DFT results

Formula	Space group	Method	Main component V_zz of the EFG tensor at Tl [×10²¹ V/m²]	EFG asymmetry (Tl)	Main component V_zz of the EFG tensor at As [×10²¹ V/m²]	EFG asymmetry (As)	Magnitude of the As quadrupole coupling constant [MHz]	max. NQR freq. (As) [MHz]
monoclinic TlAsI4	C2/c, monoclinic	r2SCAN+rVV10	-10.7	0.27	2.68	0.31	20.1	10.2